[r2SCAN] BiCu16B15Se32 [#82], (1 1 0) surface plane: surface energy γ = 0.16 J/m2
[r2SCAN] Na2CuTaSe4 [#111], (1 0 0) surface plane: surface energy γ = 0.20 J/m2
[r2SCAN] MnAl5 [R-3c], (11-26) surface: surface energy γ = 1.12 J/m2
[r2SCAN] CaGaGeH [#156], (01-11) surface plane (remark: may be polar): surface energy γ = 0.98 J/m2
[r2SCAN] Fe2Co3 [#139], (1 0 5) surface plane: surface energy γ = 2.67 J/m2
[r2SCAN] Y5Ir3 [#130], (3 2 1) surface plane: surface energy γ = 1.24 J/m2
[r2SCAN] CaMg12Cd3Te16 [I-43m], (310) surface: surface energy γ = 0.56 J/m2
[r2SCAN+rVV10] Cd2ZnS3 [#44], (0 1 0) surface plane: surface energy γ = 0.61 J/m2